Computed values

r²SCAN gives Au$_{8}$Ga$_{2}$Zn [P$\bar{1}$] a resistivity times mean free path along worst axis of 17.2 ×10⁻¹⁶ Ω m².
r²SCAN predicts that CuAu-type NiPt has a resistivity times mean free path along worst axis of 6.32 ×10⁻¹⁶ Ω m² and a spin polarisation of current of 13 %.
r²SCAN gives CTe$_{3}$Ti$_{3}$ [P2$_{1}$/m] a resistivity times mean free path along worst axis of 554 ×10⁻¹⁶ Ω m².
r²SCAN predicts that Rh$_{6}$SnV [P4/mmm] has a resistivity times mean free path along worst axis of 16.8 ×10⁻¹⁶ Ω m².
r2SCAN+rVV10 predicts that Bi$_{2}$Sr$_{6}$Zn [P$\bar{6}$2m] has a resistivity times mean free path along worst axis of 86.3 ×10⁻¹⁶ Ω m² and a spin polarisation of current of 24 %.
r²SCAN gives Ga$_{4}$In$_{2}$Sn$_{3}$ [C2/m] a resistivity times mean free path along worst axis of 12.2 ×10⁻¹⁶ Ω m².
r²SCAN gives B$_{4}$V$_{2}$Zr [Immm] a resistivity times mean free path along worst axis of 29.8 ×10⁻¹⁶ Ω m².
r²SCAN gives CuGa$_{6}$Ni [Cmmm] a resistivity times mean free path along worst axis of 16.2 ×10⁻¹⁶ Ω m².